At the PET-OMat-S (machine-learned potential) level, Co2NiPd2Si10 [Immm] shows an enthalpy of formation of -0.3 eV per atom.
At the r2SCAN-L level, Ca2PtAs2 [No. 12] (remark: doubtful: it includes the strain energy of another functional's geometry) shows an enthalpy of formation of -1.0 eV per atom.
According to PET-OMat-S (machine-learned potential), GdCuGa3 [I4mm] has an enthalpy of formation of -0.5 eV per atom.
At the revTPSS level, MgAuO2 [No. 65] (remark: doubtful: it includes the strain energy of another functional's geometry) shows an enthalpy of formation of -1.3 eV per atom.
At the DFT-HSE06 level, Rb4GaI5 [No. 79] shows an enthalpy of formation of -1.4 eV per atom.
According to HSE06+D3(BJ), Pt2PdSe6 [No. 162] (remark: doubtful: it includes the strain energy of another functional's geometry) has an enthalpy of formation of -0.4 eV per atom.
According to DFT-r2SCAN, alpha-La2WO6 has an enthalpy of formation of -3.3 eV per atom. Measurements on La2WO6 (phase not stated) find a formation enthalpy of -2807 kJ/mol.
According to DFT-HSE06, Ca2LaInSe4 [No. 10] has an enthalpy of formation of -1.8 eV per atom.